Computed values

VSe2, Nb substituting for V in a sheet, under +1.5% of biaxial strain in its plane, 25% Nb / RPBE (remark: not the ground state; doubtful) / net spin moment of the cell 2.745 μB / largest spin moment on one atom 0.883 μB
LiScS2 (No. 166), point defect Sb_{S}, substituted fraction x = 1/14 / PBEsol / net spin moment of the cell 0.924 μB / largest spin moment on one atom 0.220 μB